Simulation summary

[HSE06 ΔSCF on r²SCAN geometries] a-InGaZnO4 obtained at a quenching rate of 270 K ps⁻¹, O atom (of those within 4 Å) whose 1s level changes most at interstitial H (charge -1) (remark: not checked against measurements; a learned potential made the glass; some sites aren't minima in HSE06; some sites include a lasting rearrangement of the glass; most sites probably have a lower form): O 1s binding energy shift scatter (1σ, 32 sites) = 0.41 eV